At the HSE06+D3 level, MgPTe3 (space group R-3, No. 148) (remark: relaxed again to a c axis 8% shorter than its try's) shows a wavenumber of the strongest Raman band above 50 cm⁻¹ at the HSE06 level of 156 cm-1, a dS/dΩ of the strongest Raman line with ω > 50 cm⁻¹ (HSE06) of 16975.9 10⁻⁹ per cm and steradian, a total Raman dS/dΩ (HSE06, non-LO modes with ω > 50 cm⁻¹) of 41918.9 10⁻⁹ per cm and steradian, a HSE06 area fraction of the strongest peak in the Raman spectrum of 40 % and a maximum phonon frequency ω_max at Γ (HSE06, no NAC) of 451 cm-1.